Calculated properties

When Sn₂HfO₆ [P3̄1m] is calculated with MACE-MPA-0 (machine-learned potential), the formation energy from the elements is -2.35 eV/atom.

When BaZn7O8 [P3m1] is calculated with DFT-LDA (remark: doubtful), the harmonic average of the effective mass of holes over crystal directions is 4.481 m_e.

When MnCo2Ni [I-4m2] is calculated with PET-OMat-S (machine-learned potential) (remark: without LO-TO splitting), the highest phonon wavenumber at q = 0 (without LO–TO splitting) is 282 cm-1.

When Ni₅PtPdCo₂ [P1̄] (P1̄ site ordering, fraction of unlike pairs = 100%) is calculated with DFT (PBEsol) (remark: doubtful: it relaxed to a cell whose proportions differ from the given one's by over 8%), the density of electronic states g(E) within roughly 0.4 eV on either side of the Fermi level is 1.294 states/eV per atom, the spin polarization around the Fermi energy is -63.43 %, the maximum site-projected spin moment is 1.855 μB and the total-energy difference E − E(ordered Cm) is -0.442 meV atom⁻¹.

We ran DFT (r2SCAN) on NbTiSc₂Ge₂ [P4̄m2] and found that its V/N is 18.8 Å^3/atom.

We ran HSEsol on Sn3S4Te2 [P3m1] (on the lattice of Mo3S4Te2) and found that its computed E_g is 0.00 eV.

We ran MACE-MPA-0 (machine-learned potential) on FeCo5Ge2 [I4/mmm] and found that its V/N is 11.7 Å^3/atom.

We ran PBE0 on BiAlO₃ [C2/m] and found that its computed E_g is 4.22 eV.

When Zn3CdGe4As6Sb2 [P1] is calculated with DFT (r2SCAN) (remark: doubtful: the gap is so narrow that the bands may be inverted), the CBM effective mass is 0.02 m_e.

We ran DFT (PBEsol) on GaRu₂V [Pm3̄m] and found that its total-energy difference E − E(ordered Fm3̄m) is 34.00 meV atom⁻¹.

We ran rev-vdW-DF2 on TaWV2S8 [Pmm2] (spins alternating (010) planes) and found that its density of electronic states g(E) within roughly 0.4 eV on either side of the Fermi level is 0.551 states/eV per atom, its spin polarization around the Fermi energy is -3.44 %, its maximum site-projected spin moment is 0.713 μB and its energy difference E − E_FM (reference initialized as FM) is 0.01 meV per V atom.

When PtCo₂La₆ [P3̄1m] is calculated with DFT (r2SCAN), the crystallographic density D_x is 6.368 g/cm3, the nearest-neighbor distance averaged over all atoms is 2.781 angstrom, the lattice parameter along the a axis is 7.162 angstrom, the c is 6.729 angstrom and the average distance from the Pt site to its 6 nearest neighbors is 2.924 angstrom.